crystal & space group & method & result & measured \\
\hline
monoclinic As5 Cd1 Cu1 Si3 & No. 9 & r2SCAN+rVV10 & E_f -0.1 eV atom⁻¹ & - \\
CuAl2-type FeSn2(112) surface & - & r2SCAN & E_surf 0.8 J m⁻² & - \\
Ag2ZnSiS4 & Pmn21 & r2SCAN & ρ 4.37 g/cc; ΔE vs. competing phases 14 meV per atom; cohesive energy E_c 3.55 eV atom⁻¹ & Ag2ZnSiS4 (monoclinic, Pc): density 4.366 g/cm³ (calculated from X-ray cell) \\
hexagonal N1 Sc3 & No. 194 & r2SCAN & E_f -1.0 eV atom⁻¹ & - \\